compound, symmetry, method, result
Cu2ZnSnTe2Se2 (111) surface, "C2, monoclinic", r2SCAN+rVV10, surface energy γ 0.5 J/m²
Zr2TaC3, "I4/mmm, tetragonal", r2SCAN meta-GGA, cell volume per atom 12 Å³/atom